First-principles data

r2SCAN meta-GGA run on cubic AgAlCuPt in F-43m finished: density = 11.17 g/cm³, mean distance to the nearest neighbour = 2.669 Å, lattice constant a = 6.163 Å, mean distance from the Cu site to its 8 nearest neighbours = 2.669 Å
r2SCAN meta-GGA run on cubic Be4FePb in F-43m finished: density = 7.788 g/cm³, mean distance to the nearest neighbour = 2.338 Å, lattice constant a = 6.342 Å, mean distance from the Pb site to its 16 nearest neighbours = 2.663 Å
r2SCAN+D3(BJ) run on trigonal S2Ta2Te4W in P3m1 finished: density = 8.506 g/cm³, mean distance to the nearest neighbour = 2.669 Å, lattice constant a = 3.466 Å, lattice constant c = 21.02 Å, mean distance from the Ta site to its 6 nearest neighbours = 2.764 Å
r2SCAN meta-GGA run on BaSn6 in Cmcm finished: density = 5.884 g/cm³, mean distance to the nearest neighbour = 2.981 Å, lattice constant a = 4.634 Å, lattice constant b = 14.45 Å, lattice constant c = 14.32 Å, mean distance from the Sn site to its 4 nearest neighbours = 2.926 Å
r2SCAN+D3(BJ) run on monoclinic N2SnZn in P2_1/c finished: density = 6.281 g/cm³, mean distance to the nearest neighbour = 2.025 Å, lattice constant a = 5.703 Å, lattice constant b = 6.697 Å, lattice constant c = 5.874 Å, β of the conventional cell = 90.97 °
rev-vdW-DF2 run on hexagonal MoS4Ta in P-6m2 finished: density = 6.028 g/cm³, mean distance to the nearest neighbour = 2.443 Å, lattice constant a = 3.245 Å, lattice constant c = 12.24 Å, mean distance from the Ta site to its 6 nearest neighbours = 2.459 Å
r2SCAN meta-GGA run on orthorhombic GePbSi3 in Imm2 finished: density = 5.049 g/cm³, mean distance to the nearest neighbour = 2.437 Å, lattice constant a = 4.062 Å, lattice constant b = 20.32 Å, lattice constant c = 5.803 Å, mean distance from the Pb site to its 4 nearest neighbours = 2.634 Å
r2SCAN meta-GGA run on tetragonal Cs2I5Rh in P4/mmm finished: density = 4.535 g/cm³, mean distance to the nearest neighbour = 3.036 Å, lattice constant a = 8.119 Å, lattice constant c = 5.573 Å, mean distance from the I site to its first shell of neighbours = 2.728 Å
DFT (PBEsol) run on monoclinic Bi3Mn4 in C2/m finished: density = 10.23 g/cm³, mean distance to the nearest neighbour = 2.654 Å, lattice constant a = 13.39 Å, lattice constant b = 4.054 Å, lattice constant c = 10.56 Å, β of the conventional cell = 106.5 °
r2SCAN+D3(BJ) run on orthorhombic Cl2Hg in Cmc2_1 finished: density = 5.383 g/cm³, lattice constant b = 6.477 Å, lattice constant c = 11.23 Å [experiment: Cl2Hg (Pnma): density = 5.44 g/cm³]
r2SCAN meta-GGA run on tetragonal Al4Cu3Pt in P4/mmm finished: density = 7.653 g/cm³, mean distance to the nearest neighbour = 2.586 Å, lattice constant a = 3.089 Å, lattice constant c = 11.23 Å, mean distance from the Pt site to its 8 nearest neighbours = 2.625 Å
HSE06 hybrid DFT run on tetragonal CoNb2O6 in P4_2/mnm finished: density = 5.524 g/cm³, mean distance to the nearest neighbour = 1.981 Å, lattice constant a = 4.747 Å, lattice constant c = 9.093 Å, mean distance from the Co site to its 6 nearest neighbours = 2.110 Å [experiment: CoNb2O6 (Pbcn): density = 5.56 g/cm³]
r2SCAN meta-GGA run on orthorhombic Ir3PdSc4 in Cmmm finished: density = 10.56 g/cm³, mean distance to the nearest neighbour = 2.790 Å, lattice constant a = 6.376 Å, lattice constant b = 13.36 Å, lattice constant c = 3.184 Å, mean distance from the Ir site to its 8 nearest neighbours = 2.796 Å
r2SCAN meta-GGA run on trigonal AuTe2Y in P-3m1 finished: density = 7.948 g/cm³, mean distance to the nearest neighbour = 3.025 Å, lattice constant a = 4.377 Å, lattice constant c = 6.815 Å, mean distance from the Au site to its 6 nearest neighbours = 3.003 Å
DFT (PBEsol) run on monoclinic CuPS3 in C2/m, C2/m order with 43% unlike pairs finished: density = 3.156 g/cm³, mean distance to the nearest neighbour = 2.120 Å, lattice constant a = 13.68 Å, lattice constant b = 6.269 Å, lattice constant c = 9.403 Å, β of the conventional cell = 95.61 °
r2SCAN meta-GGA run on rhombohedral GaPdSn in R3m finished: density = 8.550 g/cm³, mean distance to the nearest neighbour = 2.664 Å, lattice constant a = 3.233 Å, lattice constant c = 18.98 Å, mean distance from the Ga site to its 3 nearest neighbours = 2.583 Å
r2SCAN meta-GGA run on tetragonal Au7CoSi2 in I4/mmm finished: density = 14.35 g/cm³, mean distance to the nearest neighbour = 2.626 Å, lattice constant a = 4.181 Å, lattice constant c = 19.78 Å, mean distance from the Au site to its first shell of neighbours = 2.788 Å
DFT (PBEsol) run on monoclinic AuBi in P2_1/m finished: density = 14.28 g/cm³, mean distance to the nearest neighbour = 2.887 Å, lattice constant a = 4.124 Å, lattice constant b = 4.209 Å, lattice constant c = 5.790 Å, β of the conventional cell = 110.0 °
DFT (PBEsol) run on LuHfN2 in R-3m finished: density = 13.15 g/cm³, mean distance to the nearest neighbour = 2.269 Å, lattice constant a = 3.234 Å, lattice constant c = 15.96 Å, mean distance from the Lu site to its 6 nearest neighbours = 2.341 Å
DFT (PBEsol) run on tetragonal La3Pt4Sc in P4/mmm finished: density = 11.85 g/cm³, mean distance to the nearest neighbour = 3.006 Å, lattice constant a = 3.486 Å, lattice constant c = 14.32 Å, mean distance from the La site to its 14 nearest neighbours = 3.295 Å
r2SCAN meta-GGA run on Be3SeTe2 in Cc finished: density = 4.810 g/cm³, mean distance to the nearest neighbour = 2.315 Å, lattice constant a = 6.736 Å, lattice constant b = 11.66 Å, lattice constant c = 6.731 Å, β of the conventional cell = 109.4 °
r2SCAN meta-GGA run on tetragonal HfO6SiZr in I4mm finished: density = 7.324 g/cm³, mean distance to the nearest neighbour = 2.107 Å, lattice constant a = 3.468 Å, lattice constant c = 14.85 Å, mean distance from the Si site to its 8 nearest neighbours = 2.072 Å
r2SCAN meta-GGA run on orthorhombic Ag5Pd3 in Amm2 finished: density = 10.91 g/cm³, mean distance to the nearest neighbour = 2.810 Å, lattice constant a = 2.842 Å, lattice constant b = 5.685 Å, lattice constant c = 16.18 Å, mean distance from the Pd site to its first shell of neighbours = 2.822 Å
r2SCAN meta-GGA run on hexagonal NiPdSiSr in P6_3mc finished: density = 5.884 g/cm³, mean distance to the nearest neighbour = 2.593 Å, lattice constant a = 4.142 Å, lattice constant c = 10.67 Å, shortest distance from Pd to another atom = 2.456 Å